{"compound": "polar orthorhombic (Pca21) ZrO2 with Y on 12.5% of the cation sites and compensating vacancies on 3.12% of the O sites, with the dopants clustered on neighbouring sites", "system": "stress-free, Zr28Y4O62 cell", "method": "r2SCAN+rVV10", "remark": "the polar phase is strongly distorted", "average Bader charge of Y [e]": 2.24, "average Bader charge of Zr [e]": 2.68, "average Bader charge of O [e]": -1.36}
{"compound": "CHF3 adsorbed on bare Cu2O(111)", "system": "coverage 0.81 per nm², intact", "method": "r2SCAN+rVV10", "remark": "the surface is metastable, as it has a lower form", "surface deformation energy [eV]": 0.01, "adsorbate distortion energy [eV]": 0.01, "interaction energy of adsorbate and substrate frozen in their adsorbed geometries [eV]": -0.40, "nonlocal dispersion component of E_ads [eV]": -0.18, "change in zero-point vibrational energy on adsorption [eV]": 0.01, "highest harmonic vibrational frequency of the adsorbate [cm⁻¹]": 3110}